Simulation summary

1. LiYSn (space group #62): r²SCAN magnetic moment 0.00 Bohr magnetons per atom
2. EuSc₂ThO₆ (space group #26): r²SCAN computed min. direct gap 0.66 eV
3. TlLuTe₂ (space group #194): r²SCAN+rVV10 heat of formation -1.16 eV per atom
4. YHTe (space group #187): r²SCAN+rVV10 rigidity modulus 57 GPa, E 137 GPa
5. Li₂MgI₄ (space group #227): GGA-PBE computed min. direct gap 3.22 eV
6. CsCoS₂ (space group #122): r²SCAN atomic volume 26.6 Å³/atom
7. zinc germanium nitride (space group #31): GGA-PBE magnetic moment 0.00 Bohr magnetons per atom
8. YHfOsIr (space group #99): GGA-PBE heat of formation -0.64 eV per atom